Calculated properties

optB86b-vdW run on Be4HfZr (C2/m) (remark: doubtful: it includes the strain energy of another functional's geometry) finished: ΔE_mix vs. P6/mmm Be2Hf and P6/mmm Be2Zr = 0.475 meV per atom